Simulation summary

Q: What does r²SCAN give for the (10-10) facet of Ti3Mo3Ge2Si [P-62m] (slab thickness = 6.0 Å)?
A: The work function φ is 4.17 eV.

Task: estimate the HSEsol result for the (10-10) facet of Ca2MgAg3 [P-3m1] (slab thickness = 4.3 Å) (remark: doubtful).
Answer: work function φ 3.10 eV

Task: estimate the BEEF-vdW result for the (100) facet of Pd8SnAs2 [P-1] (slab thickness = 13.4 Å).
Answer: work function φ 4.97 eV

Q: What does r²SCAN give for the (100) facet of MnAl [Pmma] (slab thickness = 8.5 Å) (remark: doubtful)?
A: The work function φ is 4.63 eV.

Q: What does r²SCAN give for a (001) film of BaAuGa2 (thickness t ≈ 14 Å (ordered-cell indices))?
A: The work function φ is 3.32 eV.

Q: What does r²SCAN give for the (11-20) facet of NiTe [R3m] (slab thickness = 15.5 Å)?
A: The work function φ is 4.71 eV.

Task: estimate the HSEsol result for the (100) surface of Ba2Au [I4/mcm] (11.8 Å film).
Answer: work function φ 2.29 eV

Task: estimate the r²SCAN result for the (100) facet of Pu2Rh2In [P4/mbm] (slab thickness = 3.7 Å).
Answer: work function φ 2.97 eV